Computed values

| compound | space group | system | method | remark | result |
|---|---|---|---|---|---|
| Ag1 Cs1 O1 | I4/mmm | interstitial O, in the growth that favours it most | r²SCAN+rVV10 with HSE06 band edges | further charges may be stable | formation energy with Fermi level at valence band top (charge 0) 1.75 eV; formation energy with Fermi level at valence band top (charge -1) 2.85 eV; formation energy with Fermi level at valence band top (charge -2) 5.25 eV |
| bixbyite In2O3 | Ia-3 | C on O's site next to Zr on In's site | r²SCAN | the host may rearrange around C_O–Zr_In(+5); C_O–Zr_In(+5) may not be converged; the host may rearrange around C_O(+4) | binding energy (positive if they attract) (C_O(+4) + Zr_In(+1) → C_O–Zr_In(+5)) -1.65 eV |
| Be1 Se2 Zn1 (010) surface | Pna21 | Se-terminated, with ZnBe, pattern: 2 of 2 that end so beneath, from the bulk band edges | HSE | - | ionization potential 6.3 eV |
| tetragonal Mo5Si3 | I4/mcm | dilute W solute | r²SCAN | it replaces Mo; with a chemical potential of -0.31 eV for the replaced atom | heat of solution from its element 0.03 eV |
| α-NbO2 (100) surface | I41/a | O-terminated, with O and Nb beneath | r²SCAN | - | tensile surface stress averaged over directions 0.2 N/m |
| MoS2 | - | Ar migration by the interstitial mechanism, bulk 2H, charge 0 | RPA+ on r²SCAN's orbitals | r2SCAN's barrier changed by -0.35 eV from the smaller supercell to the larger, so it may not be converged in the cell's size; this method missed its lab check | migration barrier (within the (0 0 1) plane) 1.45 eV |
| Na2BeB2O5 | C2/c | B vacancy | HSE | - | transition level above valence band (-1/-2) 4.58 eV; transition level below conduction band (-1/-2) 2.18 eV; transition level above valence band (-2/-3) 4.81 eV; transition level below conduction band (-2/-3) 1.95 eV |
| 4H-SiC | - | complex formed by F on the C site and N on the C site | HSE | F_C–N_C(+4) may not be converged | net spin moment (charge +4) 0 μB |
| baddeleyite-type NbON | P21/c | O vacancy | HSE | further charges may be stable | transition level above valence band (+2/+1) 2.13 eV; transition level below conduction band (+2/+1) 0.63 eV; transition level above valence band (+1/0) 2.41 eV; transition level below conduction band (+1/0) 0.35 eV |
| Cr1 P1 | Pnma | interchange of one Cr atom and one P atom, charge: 0 | r²SCAN | - | energy to exchange two nearby atoms 4.59 eV |
| BAs | - | Ta migration by the interstitial mechanism, zinc-blende, charge +1 | HSE | this method missed its lab check | migration barrier (in all three dimensions) 3.18 eV |
| alpha-MoO3 | Pnma | interstitial Mo, in equilibrium with the phases into which the crystal would decompose | r²SCAN+rVV10 with HSE06 band edges | further charges may be stable | formation energy with Fermi level at valence band top (charge +6) -6.64 eV; formation energy with Fermi level at valence band top (charge +5) -5.43 eV; formation energy with Fermi level at valence band top (charge +4) -3.82 eV; formation energy with Fermi level at valence band top (charge +3) -2.02 eV; formation energy with Fermi level at valence band top (charge +2) 0.12 eV; formation energy with Fermi level at valence band top (charge +1) 2.15 eV |
| Ti3VTe8 | R-3m | - | r²SCAN+rVV10 | - | calculated layer band gap 0.00 eV |
| As4 Be1 Ge2 Zn1 | I-42m | interstitial H, in the growth that favours it most | r²SCAN with HSE06 band edges | - | formation energy with Fermi level at valence band top (charge +1) 1.33 eV; formation energy with Fermi level at valence band top (charge 0) 1.78 eV; formation energy with Fermi level at valence band top (charge -1) 2.77 eV |
| U3Si2C2 | I4/mmm | (001) surface, ending in half a plane of U over Si, U and C | r²SCAN | - | surface energy 1.7 J/m² |
| Cd1 Hg3 S4 | Pmn21 | Li on the Cd site, in the growth that favours it most | r²SCAN+rVV10 with HSE06 band edges | - | formation energy with Fermi level at valence band top (charge +1) 0.46 eV; formation energy with Fermi level at valence band top (charge -1) 0.89 eV |
| NaH2AsO4·H2O (100) surface | P21/m | terminated by a half-occupied layer of Na, with 2 O beneath | r²SCAN+rVV10 | - | surface energy 0.4 J/m² |
| O8 V2 W1 | Cm | Si on the vanadium site, site 2a at 0.38 0 0.21 | r²SCAN with HSE06 band edges | further charges may be stable | transition level above valence band (+3/+2) 0.25 eV; transition level below conduction band (+3/+2) 2.42 eV; transition level above valence band (+2/0) 1.54 eV; transition level below conduction band (+2/0) 1.13 eV; transition level above valence band (0/-1) 1.57 eV; transition level below conduction band (0/-1) 1.09 eV |
| Ag2 As1 Ni2 O6 | C2/m | - | r²SCAN | - | energy of formation -1.0 eV per atom |
| Zn3SeS2 | Cc | S vacancy, site 4a at 0.39 0.25 0.63 | HSE | - | transition level above valence band (+2/0) 1.55 eV; transition level below conduction band (+2/0) 1.43 eV; transition level above valence band (0/-1) 2.62 eV; transition level below conduction band (0/-1) 0.36 eV; transition level above valence band (-1/-2) 2.65 eV; transition level below conduction band (-1/-2) 0.33 eV |
| Al8 Cu4 Tb1 (100) surface | I4/mmm | terminated by a half-occupied layer of Al, with Al and 4 Cu beneath and, on the other side, terminated by a half-occupied layer of Al, with TbAl4 beneath | r²SCAN | - | mean surface energy 1.19 J/m²; mean tensile surface stress averaged over directions 2.4 N/m |
| Ag1 Dy1 Se2 (100) surface | I41md | Ag1 Dy1 Se2-terminated, with Ag1 Dy1 Se2 beneath, from the bulk band edges | r²SCAN | 4f levels left out | ionization potential 4.2 eV |
| CaLa2Cu2O6 | I4/mmm | (101) surface, ending in CuO over O, from the bulk band edges | HSE | - | ionization potential 5.0 eV |
| Ag3 Nb1 S4 | P-43m | Ni on the Nb site | r²SCAN+rVV10 with HSE06 band edges | further charges may be stable | emission width at 300 K (electron capture at charge 0) 0.20 eV |